LiTlCl₂ (Cmcm, no. 63), (010) biaxial strain, ε = -3% by DFT (r2SCAN) -> longest Tl–neighbour distance in the first coordination sphere 3.277 angstrom, strain along the (010) plane normal 3.154 %
Na₂LiTlI₄ (Cmmm, no. 65), (010) biaxial strain, ε = -1% by DFT (r2SCAN) -> longest Tl–neighbour distance in the first coordination sphere 3.455 angstrom, strain along the (010) plane normal 0.596 %
Li2Tl2STe3 (C2), -1% biaxial strain in the (001) plane by hybrid DFT (HSE06) -> longest Tl–neighbour distance in the first coordination sphere 2.850 angstrom, strain along the (001) plane normal 1.052 %
Rb₂KTlI₄ (P2/m, no. 10), uniaxial [100] strain of +1.2% by DFT (r2SCAN) -> longest Tl–neighbour distance in the first coordination sphere 3.569 angstrom, mean transverse strain ε_trans -0.430 %
HgTl₂PbBr₄ (C2/m, no. 12), (010) biaxial strain, ε = -0.75% by DFT (r2SCAN) -> longest Tl–neighbour distance in the first coordination sphere 3.511 angstrom, strain along the (010) plane normal 0.785 %